Compound & Case & Functional & Remark & Result \\
\hline
fully NH-covered TiN(111), with NH on the N sites that continue the bulk lattice & surface N atom (bonded to 3 Ti; accepting an H bond from N; 0.1 Å below the adsorbate-free surface's top heavy atom) beside reacted NH2 (turned into NH3 (with H from the slab, with no bond to the surface)), θ = 1.08 nm⁻² & PBEsol ΔSCF on r2SCAN+rVV10 geometries & its lab check passed, but had no case like this; an idealized termination; other products may be lower & N 1s BE (vs. E$_F$, one-point calibration to experiment) 395.88 eV; N 1s binding energy shift relative to the substrate peak -1.56 eV \\
N-incorporated SiO$_2$ on the polar surfaces of 4H-SiC & N atom (bonded to 1 H at 1.03 Å and 3 Si at 1.86 to 1.96 Å; bonded to the added H; 1.2 Å into the amorphous SiO2 from the interface at the Si face (0001) of 4H-SiC) at interstitial H (charge +1; 1.4 Å into the amorphous SiO2 from the interface at the Si face (0001) of 4H-SiC) in a stack & HSE06 ΔSCF & atoms' shifts narrowly missed their lab check; one small model of the interface & N 1s CEBE (zero at E$_V$ of 4H-SiC, scale calibrated to one measured line) 398.85 eV \\
fluorinated monoclinic HfO2(-111), with 18.3 F per nm² & N atom (bonded to 2 C and Si) of intact adsorbed SiH(NMe2)3, coverage 0.76 per nm² & PBEsol ΔSCF on r2SCAN+rVV10 geometries & its lab check passed, but had no case like this; the surface is metastable, as it has a lower form; a bond of the surface opens & N 1s core-level binding energy (CLBE, from the surface's pre-adsorption vacuum level, aligned to one measured peak) 406.73 eV \\
La$_2$O$_3$(0001) (hexagonal, hydroxylated, 10.0 OH/nm²) & N atom (in C6H17N2OZr; bonded to 2 C and Zr; one of 2 alike) of the adsorbed product of the step O-Zr(NEtMe)3* + H2O → O-Zr(NEtMe)2(OH)* + HNEtMe (earlier: Zr(NEtMe)4 binds at O-H and loses NEtMe as HNEtMe), θ = 0.83 nm⁻² & PBEsol ΔSCF on r2SCAN+rVV10 geometries & its lab check passed, but had no case like this; one of several forms of this termination; the surface is metastable, as it has a lower form; the product may have lower forms; a little less sure, as it converged slowly & N 1s core-level binding energy (CLBE, from the surface's pre-adsorption vacuum level, aligned to one measured peak) 401.24 eV \\
bare Pt(111) slab & N atom (bonded to 3 Pt of the surface) of adsorbed atomic N, θ = 0.94 nm⁻² & RPBE ΔSCF on r2SCAN+rVV10 geometries & - & N 1s BE (vs. E$_F$, one-point calibration to experiment) 397.52 eV \\
bare Ir(111) slab & N atom (in C8H24N4Ta; bonded to 2 C and Ta, and to Ir of the surface; one of 2 alike) of the adsorbed product of the step Ta(NMe2)5 → Ta(NMe2)4* + NMe2*, θ = 0.98 nm⁻² & r2SCAN ΔSCF on r2SCAN+rVV10 geometries & its lab check passed, but had no case like this; the product may have lower forms & N 1s BE (vs. E$_F$, one-point calibration to experiment) 398.22 eV \\
amorphous InGaZn$_4$O$_7$ with an amorphous HfO$_2$ overlayer & added N atom (bonded to 1 O at 1.51 Å, 1 Ga at 1.93 Å, 1 Zn at 2.14 Å and 1 Hf at 2.34 Å; 0.2 Å into the amorphous HfO2 from the interface) at an O vacancy with added N (charge +1; 0.2 Å into the amorphous HfO2 from the interface) in a stack & HSE06 ΔSCF & atoms' shifts narrowly missed their lab check; one small model of the interface & core-level N 1s binding energy (on a scale that puts the mean O 1s line of the amorphous HfO2 at 531 eV, calibrated to one measured line of each element) 399.85 eV \\
bare, unpassivated (10$\bar{1}$0) GaN & N atom (in C2H6N; bonded to 2 C, and to Ga of the surface) of reacted SiH(NMe2)3 (split into C4H13N2Si (on Ga and N) and C2H6N (on Ga)), θ = 1.01 nm⁻² & PBEsol ΔSCF on r2SCAN+rVV10 geometries & its lab check passed, but had no case like this; other products may be lower & N 1s core-level binding energy (CLBE, from the surface's pre-adsorption vacuum level, aligned to one measured peak) 402.80 eV; N 1s binding energy shift relative to the substrate peak 0.72 eV \\
β-Si3N4(0001) with 6.0 NH2 and 6.0 NH per nm² & surface N atom (bonded to H and Si, and to Si of the adsorbate; donating an H bond to N; level with the adsorbate-free surface's top heavy atom) beside the adsorbed product of the step N-SiH2(NEt2)* + NH2 → N-SiH(NH2)(NEt2)* + H (earlier: SiH2(NEt2)2 binds at N-H and loses NEt2 as HNEt2), coverage 0.67 per nm² & PBEsol ΔSCF on r2SCAN+rVV10 geometries & its lab check passed, but had no case like this; the product may have lower forms & N 1s core-level binding energy (CLBE, from the surface's pre-adsorption vacuum level, aligned to one measured peak) 401.36 eV; N 1s binding energy shift relative to the substrate peak 0.81 eV \\
bare zinc-blende ZnS(110) & N atom (bonded to 2 C and Si, and to Zn of the surface) of intact adsorbed SiMe3(NMe2), θ = 0.82 nm⁻² & r2SCAN ΔSCF on r2SCAN+rVV10 geometries & its lab check passed, but had no case like this & N 1s core-level binding energy (CLBE, from the surface's pre-adsorption vacuum level, aligned to one measured peak) 404.58 eV \\
α-cristobalite SiO$_2$(101) with 4.9 Q³ silanols/nm² & N atom (in a molecule with no bond to the surface; bonded to 2 C and Zr; one of 4 alike) of intact adsorbed Zr(NEtMe)4, θ = 0.61 nm⁻² & HSE06 ΔSCF on r2SCAN+rVV10 geometries & its lab check passed, but had no case like this; at best metastable, as a reacted form is lower & N 1s core-level binding energy (CLBE, from the surface's pre-adsorption vacuum level, aligned to one measured peak) 402.98 eV \\
amorphous Al$_2$O$_3$ with a surface OH density of 7.2 nm⁻² & N atom (bonded to 2 C and Zr; one of 3 alike) of intact adsorbed Zr(NEtMe)4, θ = 0.45 nm⁻² & HSE06 ΔSCF on r2SCAN+rVV10 geometries & its lab check passed, but had no case like this; one small patch, and a learned potential made the glass; the surface is metastable, as it has a lower form; at best metastable, as a reacted form is lower; a bond of the surface opens & N 1s core-level binding energy (CLBE, from the surface's pre-adsorption vacuum level, aligned to one measured peak) 402.96 eV \\